Simulation summary

CaBr4 (calcium bromide) (C2/m)
functional: r²SCAN
bulk modulus K: 11 GPa

Co-Al compound Co2Al3 (I4/mmm), (001) slab
functional: r²SCAN
WF: 3.43 eV

BaAg2SnS4 (barium silver tin sulfide) (I222)
functional: a photodiode's simulation (drift-diffusion, with HSE06's gap and AMSET on r2SCAN's bands)
photodiode f_3dB: 1.95 GHz
bandwidth-efficiency product: 1.95 GHz
saturation photocurrent per unit area: 93.2 A/cm²
QE (λ = 193 nm): 100 %

NaTl2Pb (I4/mmm)
functional: r²SCAN
total magnetic moment per atom: 0.00 μ_B/atom

Ba4Au3Si20 (Pm-3n)
functional: r²SCAN
r²SCAN fraction of the positive part of CTE(300 K) compensated by modes with γi < 0: 0.00 %
mean linear thermal expansion coefficient at 300 K within the full quasi-harmonic approximation (r2SCAN): 9.3 ×10⁻⁶ K⁻¹

NiZnAl4 (I41/amd)
functional: r²SCAN
r2SCAN electron-phonon resistivity at 300 K in the lowest-resistivity direction, including any SOC correction: 5.94 micro-ohm cm

chalcopyrite silver aluminium sulfide (I-42d)
functional: HSE06 with spin-orbit coupling where it matters, at 300 K
m*_DOS,e (HSE06): 0.24 m0

CuCdGaS3 (copper cadmium gallium sulfide) (Cm), (100) slab
functional: r2SCAN+rVV10
remark: may be polar
surface energy per unit area: 0.74 J m-2